First-principles data

With r2SCAN+U and HSE06, we obtain for Co$_{3}$TeO$_{6}$ [R3, #146] a maximum longitudinal piezoelectric stress coefficient of 0.45 C m⁻², a largest longitudinal piezoelectric charge coefficient of 2.1 pC/N, a max. piezo charge constant d (shear mode) of 4.2 pC/N, a hydrostatic piezoelectric strain coefficient (magnitude) of 1.6 pC/N, a maximum longitudinal g coefficient of 22.5 mV m/N and a max. thickness-mode k² of 0.7 %.

Calculations on PtCoLa$_{2}$O$_{6}$ [P2$_{1}$/c, #14] (evaluated at temperature T = 600 K) with r2SCAN+U yield an intragranular κ$_{lat}$ along the a axis (grain size 100 nm) of 2.1 W m-1 K-1, a b-axis lattice thermal conductivity of a single 100 nm grain of 1.9 W m-1 K-1 and a single-grain lattice thermal conductivity κ$_{l}$ (c axis, 100 nm grain) of 2.1 W m-1 K-1.

With r2SCAN+rVV10, we obtain for Al$_{2}$SrBa$_{2}$As$_{4}$ [C2/m, #12] (evaluated at temperature T = 600 K) a κ$_{L}$,a of 1.0 W m-1 K-1, a b-direction phonon thermal conductivity k$_{ph}$ of 1.9 W m-1 K-1 and a lattice thermal conductivity along [001] of 0.89 W m-1 K-1.

With r2SCAN+U, we obtain for Ba3Fe2PtO9 [P63mc] a Ba-projected mean phonon frequency of 106 cm-1, a Fe-projected mean phonon frequency of 267 cm-1, a Pt-projected mean phonon frequency of 193 cm-1 and an O-projected mean phonon frequency of 365 cm-1.

With DFT-r2SCAN, we obtain for ZnS [P3m1, #156] a stiffness matrix element C$_{11}$ of 129 GPa, a stiffness matrix element C$_{12}$ of 59.8 GPa, a stiffness matrix element C$_{13}$ of 45.2 GPa, a stiffness matrix element C$_{33}$ of 148 GPa, a stiffness matrix element C$_{44}$ of 30.3 GPa and a stiffness matrix element C$_{14}$ of 0.0 GPa.

Calculations on GeSb$_{2}$Se$_{4}$ [R$\bar{3}$m, #166] with r2SCAN with spin–orbit coupling (remark: The undoped crystal's own electrons and holes change the coefficient by 10 μV/K or more up to 10¹⁹ per cm³ at 600 K and up to 10¹⁹ at 900 K, and the second set's often at heavier doping and lower temperature too. Those values hang on the gap, and on giving electrons and holes the same relaxation time. r2SCAN usually makes a gap too narrow. HSE06 gives these bands a gap of 0.30 eV) yield a conductivity-to-relaxation-time ratio (undoped, a direction, 300 K) of 0.016 ×10¹⁸ per Ω m s, a conductivity-to-relaxation-time ratio (undoped, a direction, 600 K) of 0.36 ×10¹⁸ per Ω m s, a conductivity-to-relaxation-time ratio (undoped, a direction, 900 K) of 1.6 ×10¹⁸ per Ω m s, an undoped conductivity σ along lattice vector c divided by scattering time τ at 300 K of 0.0061 ×10¹⁸ per Ω m s, an undoped conductivity σ along lattice vector c divided by scattering time τ at 600 K of 0.12 ×10¹⁸ per Ω m s and an undoped conductivity σ along lattice vector c divided by scattering time τ at 900 K of 0.61 ×10¹⁸ per Ω m s.

Calculations on Sc$_{2}$GeBr$_{2}$ [R$\bar{3}$m, #166] with r2SCAN+rVV10 (remark: without LO-TO splitting) yield a top zone-centre optical mode of 289 cm-1.

With DFT-r2SCAN, we obtain for PtAc$_{2}$RaO$_{5}$ [P4/mbm, #127] (evaluated at temperature T = 300 K) a κ$_{L}$,a of 2.6 W m-1 K-1, a b-direction phonon thermal conductivity k$_{ph}$ of 2.6 W m-1 K-1 and a lattice thermal conductivity along [001] of 2.7 W m-1 K-1.

With r2SCAN+rVV10, we obtain for EuMg2Bi2 [P-3m1] a one-dimensional rms displacement of Eu atoms at 0 K of 0.041 Å, a one-dimensional rms displacement of Mg atoms at 0 K of 0.062 Å and a one-dimensional rms displacement of Bi atoms at 0 K of 0.036 Å.

With DFT-HSE06, we obtain for In$_{2}$SrO$_{4}$ [Fd$\bar{3}$m, #227] an ion-clamped dielectric constant of 3.58, a real part of the refractive index of 1.89, a birefringence of 0.000, a normal-incidence reflectivity from ε$_{∞}$ of 0.095 and an electronic polarizability α$_{e}$ of 11.7 Å³ per formula unit.

Calculations on Ga$_{2}$Ag$_{2}$Te$_{3}$Se [C2, #5] with r2SCAN with spin–orbit coupling (remark: The undoped crystal's own electrons and holes change the coefficient by 10 μV/K or more up to 10¹⁸ per cm³ at 900 K, and the second set's often at heavier doping and lower temperature too. Those values hang on the gap, and on giving electrons and holes the same relaxation time. r2SCAN usually makes a gap too narrow. HSE06 gives these bands a gap of 1.11 eV) yield an intrinsic thermopower at 600 K of -384 μV/K and an intrinsic thermopower at 900 K of -264 μV/K.

Calculations on GaCa$_{3}$As$_{3}$ [Pnma, #62] (evaluated at temperature T = 300 K) with DFT-r2SCAN yield a median MFP of heat-carrying phonons of 14 nm, a median v$_{g}$ (heat carriers) of 2.2 km/s and a median phonon scattering time for heat-carrying modes of 6.3 ps.

With DFT-r2SCAN, we obtain for PdGa [P213] a max. phonon frequency of 237 cm-1, a ⟨ω$_{ph}$⟩ of 142 cm-1, a Debye temperature Θ$_{D}$ based on the mean phonon frequency ⟨ω⟩ of 273 K, a widest phononic band gap of 0 cm-1, a ZPE of 26.5 meV per atom and a specific heat at constant volume at 298 K of 0.271 J/g·K.

Calculations on ZnHg$_{2}$Te$_{3}$ [Cc, #9] with r2SCAN with spin–orbit coupling (remark: The undoped crystal's own electrons and holes change the coefficient by 10 μV/K or more up to 10¹⁹ per cm³ at 300 K, up to 10¹⁹ at 600 K and up to 10²⁰ at 900 K, and the second set's often at heavier doping and lower temperature too. Those values, of which some even have their sign reversed, hang on the gap, and on giving electrons and holes the same relaxation time. r2SCAN usually makes a gap too narrow. HSE06 gives these bands a gap of 0.38 eV) yield an intrinsic σ/τ at 300 K of 0.34 ×10¹⁸ per Ω m s, an intrinsic σ/τ at 600 K of 0.90 ×10¹⁸ per Ω m s and an intrinsic σ/τ at 900 K of 1.7 ×10¹⁸ per Ω m s.

Calculations on GaNiNb [F$\bar{4}$3m, #216] with DFT-r2SCAN yield a one-dimensional rms displacement of Nb atoms at 298 K of 0.058 Å, a one-dimensional rms displacement of Ni atoms at 298 K of 0.061 Å and a one-dimensional rms displacement of Ga atoms at 298 K of 0.066 Å.

With HSE06 with spin–orbit coupling, we obtain for electron carriers in hexagonal TiBaO$_{3}$ [P6$_{3}$/mmc, #194] a Seebeck coefficient S at T = 600 K and doping concentration 1e+18 cm⁻³ of -550 μV/K, a Seebeck coefficient S at T = 600 K and doping concentration 1e+19 cm⁻³ of -354 μV/K, a Seebeck coefficient S at T = 600 K and doping concentration 1e+20 cm⁻³ of -180 μV/K and a Seebeck coefficient S at T = 600 K and doping concentration 1e+21 cm⁻³ of -122 μV/K.